amorphous Ga-Zn mixed oxide with a molar Ga-to-Zn ratio of 1:5, Zn atom (bonded to 4 O; 3.77 Å from the defect) at interstitial H (charge -1; as H on metal; nearest metals Zn at 1.6 Å, Zn at 1.8 Å, Zn at 3.0 Å, Zn at 3.0 Å and Zn at 3.2 Å); r²SCAN (remark: such values missed their lab check; a learned potential made the glass; usually not the lowest form at this charge); quadrupole coupling C_Q of ⁶⁷Zn -16.5 MHz; field-gradient asymmetry η 0.31
Ru substituting for Si at the coincidence interface of tetragonal WSi2(110) with Ti-terminated TiN(111), areal solute density 1/0.71 nm⁻², commensurate 4:9 surface cells, θ = 0.2°, ε(TiN) = 1.2%, 0.4%; GGA-PBEsol (remark: the same calculation in r2SCAN missed its lab check; an idealized interface, with no sites tried inside the TiN; the conductor would break within itself first); Rice-Wang change in the work of separation per solute atom (negative if embrittling) (solute on the TiN fracture surface) 1.25 eV
4H-silicon carbide in P6_3mc, Al at the Si position next to Al at the Si position (Al_Si–Al_Si), 4H polytype, charge -1, spin 1/2, on the hexagonal site of Si and the hexagonal site of Si, about Cs symmetry, nucleus: Si with 4 C at 1.85 to 1.90 Å, 3.57 Å from the atom with the most spin, mean of 4 alike; r2SCAN on HSE06 geometries (remark: the isotropic part lacks core polarization); isotropic ²⁹Si hyperfine coupling a 9.80 MHz; axial ²⁹Si hyperfine coupling b (A∥ = a + 2b) 0.20 MHz
gas-phase dissociative electron attachment e⁻ + Ge(hmds)2 → Ge(hmds) + hmds⁻, hmds: bis(trimethylsilyl)amido; PBE0-D3(BJ)//ωB97X-D3(BJ) (remark: not checked against measurements); thermochemical threshold energy at 0 K 1.04 eV